DFT results

| Crystal | Functional | Remark | Result |
|---|---|---|---|
| amorphous Sn61Zn20Hf19 oxide | r2SCAN+rVV10 | a learned potential made the glass | density 7.056 g/cm³; Young's modulus 131 GPa; mean coordination of the cations 5.75; mean bond length 2.069 Å; formation energy -2.11 eV/atom |
| amorphous Si₀.₇Ta₀.₃O₂.₁₅ | a learned potential | - | density 3.632 g/cm³; number density 63.62 atoms/nm³; mean coordination of the cations 4.347 |
| amorphous Si₀.₁₄As₀.₁₅Te₀.₅₈₂Se₀.₁₂₈ | hybrid DFT (HSE06) | a learned potential made the glass | theoretical gap without tail states 1.55 eV |
| amorphous Ti₀.₅Si₀.₃₇Y₀.₁₃O₁.₉₄ | r2SCAN with HSE06's shift | a learned potential made the glass | theoretical Tauc gap 4.27 eV; refractive index at 633 nm 1.989 |
| amorphous Ti67Ta14Al12Nb7 oxide | DFT (r2SCAN) | a learned potential made the glass | static dielectric constant 25.3 |
| amorphous Hf₀.₅₉Sc₀.₁₇Zr₀.₁₅Si₀.₀₉O₁.₉₂ | DFT (r2SCAN) | a learned potential made the glass | static dielectric constant 17.2 |
| Ge40Se46S14 glass | r2SCAN+rVV10 | a learned potential made the glass | density 4.138 g/cm³; Young's modulus 22.0 GPa; mean coordination 2.77; mean bond length 2.376 Å; formation energy -0.195 eV/atom |
| amorphous Sb₀.₅₉Se₀.₄₁ | r2SCAN with HSE06's shift | a learned potential made the glass; this method failed a lab check: Tauc gap, between like materials | theoretical Tauc gap 0.526 eV |
| amorphous In₀.₁₃Ge₀.₂₂Te₀.₄₂Se₀.₂₃ | DFT (r2SCAN) | a learned potential made the glass | static dielectric constant 21.9 |
| amorphous Zr76Mg24 oxynitride with 38% N | r2SCAN+rVV10 | a learned potential made the glass | density 5.120 g/cm³; Young's modulus 148 GPa; mean coordination of the cations 5.67; mean bond length 2.130 Å; formation energy -2.71 eV/atom |
| amorphous In₀.₅Sn₀.₂₉Al₀.₂₁O₁.₆₅ | DFT (r2SCAN) | a learned potential made the glass | static dielectric constant 14.3 |
| amorphous In₀.₃₈Zn₀.₃₆Sn₀.₂₆Ox | DFT (r2SCAN) | a learned potential made the glass | static dielectric constant 15.5 |
| amorphous Hf₀.₅₂Al₀.₃₁Si₀.₁₇O₁.₈₅ | DFT (r2SCAN) | a learned potential made the glass | static dielectric constant 12.5 |
| amorphous Fe55Co23P22 | DFT (r2SCAN) | a learned potential made the glass | density 7.352 g/cm³; mean coordination 12.1; mean bond length 2.540 Å; formation energy -0.144 eV/atom |
| amorphous Al₀.₇₆B₀.₂₄Ox | DFT (r2SCAN) | a learned potential made the glass | static dielectric constant 6.91 |
| amorphous Nb₀.₈₅La₀.₀₈Si₀.₀₇O₂.₃₈ | r2SCAN with HSE06's shift | a learned potential made the glass | theoretical Tauc gap 4.13 eV |